Calculated properties

crystal & space group & system & method & result \\
\hline
YLa & P-6m2 & - & DFT-PBEsol & mean density of states in a window of roughly ±0.2 eV centred on EF 1.926 states/eV per atom; avg. Fermi velocity vF 2.705 10⁵ m/s; shear modulus (VRH average) 17.11 GPa; Hill Young's modulus EH 43.97 GPa; C11 56.59 GPa; C12 19.63 GPa \\
CsKPbF₆ & P3m1 & -2% equibiaxial strain in (0001) & DFT-HSE06 & computed energy band gap 5.67 eV \\
RbScTe₂ & R3̄m & uniaxial strain ε = +0.5% along [11̄00] & DFT-HSE06 & computed energy band gap 1.64 eV \\
Al5As4Sb & I-4 & - & MGGAC & reciprocal of the direction-averaged inverse hole effective mass 0.328 mₑ \\